Computed values

Q: What does PBE0-D3(BJ)/SMD//B3LYP-D4 give for the Mo–O bond-breaking reaction of MoO₂(OH)-OMoO₂OH (MoO₃ cluster model) in water with NH₂OH as the O-nucleophile (extra explicit waters: 3, etchant: 1 M, path: new group binds to the metal first) (remark: this method missed its lab check; the metal has fewer neighbors than in many solids, so may react far more easily than its film; the metal may hold too few waters; ωB97M-V's barriers on metals are below measured ones; forms with a further bridge, which can be much lower, were left out)?
A: The Gibbs free energy barrier at 25 °C (largest rise from the reactants or any preceding minimum) is 34.2 kJ/mol and the common logarithm of the transition-state theory (TST) rate per bond per second in 1 molar etchant at 25 °C is 6.8.

Q: What does DD-RSH-CAM give for Be_Sb in BiSbTe₃ in P2/m, no. 10 (chemically ordered alloy) (remark: this method missed its lab check)?
A: The highest stable defect charge state is 0.00 e and the minimum stable charge state is -1 e.

Q: What does r2SCAN on HSE06 geometries give for Zr_Al–V_N in wurtzite AlN (charge +1, spin 1/2, about Cs symmetry, nucleus: Zr with 4 N at 2.04 to 2.79 Å, part of the defect and with the most spin)?
A: The net spin within the atom's Voronoi cell is 0.446 electrons.

Task: estimate the PBEsol result for Ca_Sc–V_Sc in C-type Sc₂O₃ (in the lowest-energy configuration along its migration path) (remark: the pair may not be bound; a rival form or path lies close; not checked against measurements).
Answer: algebraically smallest eigenvalue of Pij, the elastic dipole tensor, in the -4 charge state with EF at the valence-band edge (positive if the crystal expands) 17.3 eV, elastic dipole tensor, middle principal component, q = -4, EF at VBM, positive if the defect expands the lattice 19.8 eV and largest elastic dipole eigenvalue at charge -4, Fermi energy at the valence-band maximum (positive if the lattice expands) 27.6 eV

Q: What does HISS give for C in place of O close to the boundary between an amorphous Al₂O₃ film and the underlying bixbyite-structure In₂O₃(001) (6.2 Å away from interface 1, within the bixbyite In₂O₃) (remark: one site in one model; a metastable level in HSE06; a nearby site is lower; a lower state of another sort isn't counted; includes a wider rearrangement of the stack; an unsure charge correction; the same calculation in HSE06 missed its lab check)?
A: The EV-referenced ε(+4/+3) of bixbyite In₂O₃ is 3.11 eV.

Task: estimate the r2SCAN-D4/SMD//B3LYP-D4 result for the aqueous cleavage of the Zn-O bond of Zn(OH)(H2O)2-OGa(OH)2(H2O) (a cluster model of an oxide of In, Ga, Zn or Sn, such as IGZO or ITO) by H2O2 (keeping its O-O bond) (extra explicit waters: 3, etchant: 1 M, path: new group binds to the metal first) (remark: this method missed its lab check; the metal has fewer neighbors than in many solids, so may react far more easily than its film; the metal may hold too few waters; ωB97M-V's barriers on metals are below measured ones; forms with a further bridge, which can be much lower, were left out).
Answer: Gibbs free energy barrier at 25 °C (largest rise from the reactants or any preceding minimum) 20.3 kJ/mol and common logarithm of the transition-state theory (TST) rate per bond per second in 1 molar etchant at 25 °C 9.2

Task: estimate the BEEF-vdW on rev-vdW-DF2 geometries result for an ordered monolayer of the phosphonic acid C6H7O3P (R-PO(OH)2 → RPO3* + H2, R = phenyl) on unfunctionalized RuAl(110) (2-molecule cell, 3.99 molecules/nm²) (remark: this kind of calculation missed its lab check; r2SCAN+rVV10's magnetism here may be an artefact; such changes were mostly too negative).
Answer: work function change upon coating -1.25 eV

Task: estimate the TASK result for the C interstitial near the Al₂O₃/4H-SiC(0001) interface (2.8 Å into the amorphous Al2O3 from interface 1, the Si face, (0001), of 4H-SiC against Al2O3, bonded to 1 Al + 2 O at charge +2, bonded to 2 Al + 1 H + 1 O at charge -2) (remark: one site in one model; a metastable level in HSE06; its depth differs with its charge; the same calculation in HSE06 missed its lab check).
Answer: Fermi level above the 4H-SiC VBM at which charge states +2 and +1 have equal formation energy 0.72 eV

Task: estimate the r2SCAN+rVV10 result for a surface Si atom (bonded to 3 N, and to O of the adsorbate; 0.3 Å below the adsorbate-free surface's top heavy atom) beside reacted Mo(CO)6 (split into C5MoO5 (on N and Si) and CO (on N and Si)) on bare β-Si3N4(0001) (coverage 0.67 per nm²) (remark: the surface is metastable, as it has a lower form; other products may be lower).
Answer: length of the shortest silicon–nitrogen bond 1.64 Å, maximum Si–N bond length 1.79 Å and Si–O bond length to the adsorbate 1.84 Å

Task: estimate the HSE06 result for Au_Ga in wurtzite GaN in P6₃mc, no. 186 (charge +1, spin 3/2, about C3v symmetry, nucleus: Ga with 4 N at 1.94 to 1.95 Å, 5.52 Å from the atom with the most spin, mean of 3 alike) (remark: the isotropic part lacks core polarization).
Answer: ⁶⁹Ga principal hyperfine coupling constant (smallest in magnitude) -2.09 MHz, gallium-69 hyperfine parameter along the principal axis of second-strongest coupling -2.47 MHz and largest-magnitude principal value of the ⁶⁹Ga hyperfine tensor -2.52 MHz

Q: What does r²SCAN give for an O atom (bonded to 1 In, 1 Ga and 2 Zn; 3.90 Å from the defect) at interstitial H (charge +1; as a hydroxyl; nearest metals Zn at 2.5 Å, Zn at 2.5 Å, Ga at 2.5 Å, In at 2.7 Å and In at 3.2 Å) in amorphous In-Ga-Zn oxide (In:Ga:Zn = 2:1:2) (remark: not checked against measurements; a learned potential made the glass; without the cell's charged background, about 0.2 eV higher per unit of positive charge; with the core hole its sign may differ)?
A: The initial-state oxygen 1s core-electron binding energy minus its mean value in the film without defects is 0.38 eV and the O 1s binding energy shift in the initial-state approximation, relative to the same atom without the defect is 0.10 eV.

Q: What does r²SCAN give for AlN (wurtzite), Be content 4.17% and Ti content 4.17% of cation sites (cell and ions relaxed to zero stress, one Al₄₄Be₂Ti₂N₄₈ SQS cell, single ferroelectric domain) (remark: not checked against measurements)?
A: The second-order elastic constant C11 is 393 GPa, the second-order elastic constant C12 is 138 GPa, the second-order elastic constant C13 is 110 GPa, the second-order elastic constant C33 is 362 GPa and the second-order elastic constant C44 is 120 GPa.

Q: What does LAK on r2SCAN geometries give for an O atom (bonded to 3 Ga at 1.83 to 1.90 Å) in non-crystalline Ga-Zn oxide of metal composition Ga:Zn = 5:1 (sample 4, generated by quenching, no defect introduced) (remark: such values missed their lab check; a learned potential made the glass)?
A: The NQCC C_Q for ¹⁷O is 5.09 MHz.

Task: estimate the LAK on r2SCAN geometries result for an O atom (bonded to 1 In and 2 Zn; to 2 In and 1 Zn without the defect; 3.67 Å from the defect) at interstitial H (charge -1; as a hydroxyl; nearest metals In at 2.5 Å, Zn at 2.5 Å, Zn at 2.6 Å, Zn at 2.6 Å and Zn at 2.7 Å) in amorphous In-Zn oxide (In:Zn = 1:3) (remark: such values missed their lab check; a learned potential made the glass; it may ionize in a larger cell; metals trap two of the electrons, and in HSE06 such forms are almost never as stable as charge +1; includes a lasting rearrangement of the glass).
Answer: NQCC C_Q for ¹⁷O -4.64 MHz

Q: What does PBEsol on rescaled r2SCAN geometries give for an extra C atom in amorphous Ti47N33O20 (in one cell, at the highest saddle of the easiest endless path, with nearby atoms N 1.38, Ti 1.97, Ti 1.98, Ti 2.02 Å away, without zero-point energy) (remark: not checked against measurements; a most stable site has a host atom moved to another place, and a lower one may have been missed; an unconverged hop may be higher; for H in metallic glasses such barriers are mostly above the measured ones; a learned potential made the glass)?
A: The Ea,diff is 4.24 eV.

Q: What does r2SCAN on r2SCAN+rVV10 geometries give for an O atom (in C11H20O2; bonded to C, and to Si of the surface; accepting an H bond from O) of reacted 2,2,6,6-tetramethyl-3,5-heptanedione (enol) (turned into C12H23O2 (with CH3 from the slab, on Si)) on amorphous SiO₂ bearing 2.1 trimethylsiloxy (OSiMe3) groups and 2.1 OH per nm² (surface concentration Γ = 0.69 nm⁻²) (remark: one small patch, and a learned potential made the glass; the surface is metastable, as it has a lower form; other products may be lower)?
A: The ground-state QTAIM charge of O is -1.40 e, the net Bader charge of the core-ionized oxygen atom, core-hole charge included is -0.81 e and the Bader electrons gained by the adsorbate upon core-hole creation (overestimates the charge transfer) is 0.26.

Q: What does r2SCAN molecular dynamics give for a struck N lattice atom in Si₂N₂O (sinoite lattice with c < b < a, 3-fold Si-coordinated site, cell size 200 atoms, temperature 0 K, [0.24 -0.08 -1] knock-on, 35° off the vector to a bonded neighbour, Si atom 1.4 Å ahead with a lateral offset of 1.0 Å, one simulation with 20.6 eV transferred to the struck atom)?
A: The distance between the recoiling atom and its original site 26.07 fs into the recoil is 2.20 Å, the distance between the recoiling atom and its original site 40.03 fs into the recoil is 2.66 Å, the distance between the recoiling atom and its original site 60.18 fs into the recoil is 2.72 Å, the distance between the recoiling atom and its original site 88.25 fs into the recoil is 2.62 Å, the distance between the recoiling atom and its original site 130.13 fs into the recoil is 2.53 Å and the distance between the recoiling atom and its original site 194.57 fs into the recoil is 2.40 Å.

Q: What does transition-state theory on rev-vdW-DF2//r2SCAN+rVV10 give for the reaction PHC(CH3)3* → PH* + H* + CH2C(CH3)2(g) (β-hydride elimination; the group's β H atom goes to a surface As atom that is bonded to its site) at two bonded surface atoms (Al-PHC(CH3)3 and As-H) on otherwise clean AlAs(110) (1.36 nm² cell) (remark: not checked against measurements; a lower path may exist)?
A: The log10 of the rate coefficient for crossing the barrier, in s⁻¹, at 400 °C is -7.1, the log10 of the rate coefficient for crossing the barrier, in s⁻¹, at 550 °C is -3.2 and the log10 of the rate coefficient for crossing the barrier, in s⁻¹, at 700 °C is -0.5.

Q: What does rev-vdW-DF2 on r2SCAN+rVV10 geometries give for the reaction Sr-O + H2 → Sr-H + H-O of one molecule with one Sr-O bond in SrTiO₃ (amorphous) (at one 2.47 Å Sr–O bond chosen for a low-energy product, with the attacked Sr bonded to 8 O and the leaving O bonded to 1 Ti and 2 Sr at 102° and 117° to the bond) (remark: the same calculation in r2SCAN+rVV10 missed its lab check on reaction energies; a learned potential made the glass; other bonds change too; the search is unsure in glasses with a metal; reducing the cations instead may be far more favourable; the attacked bond doesn't fully break)?
A: The net reaction energy E_rxn (reference: molecule in vacuum and empty glass matrix, negative values favorable) is 0.22 eV.

Task: estimate the r²SCAN result for polar orthorhombic (Pca21) HfO₂ with La on 6.25% of the cation sites and V on 6.25% of the cation sites (zero external stress, one Hf₂₈La₂V₂O₆₄ SQS supercell, one domain, index 1 for the long axis and 3 for the polar axis, pointing along P relative to fluorite) (remark: not checked against measurements).
Answer: piezoelectric coefficient e31 -1.98 C/m², piezoelectric coefficient e32 -1.33 C/m², piezoelectric coefficient e15 0.68 C/m² and piezoelectric coefficient e24 0.86 C/m²

Q: What does r2SCAN on HSE06 geometries give for Ca on Al's site next to Y on Al's site in alpha-Al2O3 in R-3c (charge 0, spin 1/2, about C1 symmetry, nucleus: Al with 6 O at 1.85 to 1.98 Å, 1.87 Å from the atom with the most spin)?
A: The ²⁷Al quadrupolar coupling constant is -2.16 MHz and the net spin within the atom's Voronoi cell is -0.006 electrons.

Task: estimate the HSE06 on r2SCAN+rVV10 geometries result for monoclinic (P21/c) HfO2 with Ti on 6.25% of the cation sites (clamped to the polar phase's (001) plane at 0% biaxial strain, in its own lowest orientation, one quasi-random Hf30Ti2O64 cell) (remark: not checked against measurements).
Answer: highest occupied state relative to that of the polar Pca2_1 film (anion alignment) -0.04 eV and CBM position referenced to the CBM of the polar Pca21 film, using anion alignment 0.00 eV

Q: What does HSE06 give for N on O's site next to N on O's site in α-quartz GeO2 in P3121 (charge +1, spin 1/2, about C1 symmetry, nucleus: O with 2 Ge at 1.73 to 1.74 Å, 3.84 Å from the atom with the most spin)?
A: The ¹⁷O hyperfine coupling (Axx + Ayy + Azz)/3 is -2.35 MHz, the electron–nuclear dipolar coupling constant T for ¹⁷O (A∥ = A_iso + 2T) is -2.87 MHz, the ¹⁷O CQ is -7.79 MHz, the electric field gradient asymmetry parameter is 0.63, the net spin within the atom's Voronoi cell is 0.015 electrons and the site-projected net spin of p character (PAW sphere) is 0.013 electrons.

Task: estimate the r²SCAN result for an extra La atom in amorphous SiOₓ with x = 1.75 (charge +3, mean over cells' lowest sites) (remark: this method missed its lab check; the glass is a bond-switching model).
Answer: minimum interatomic distance to La 2.48 Å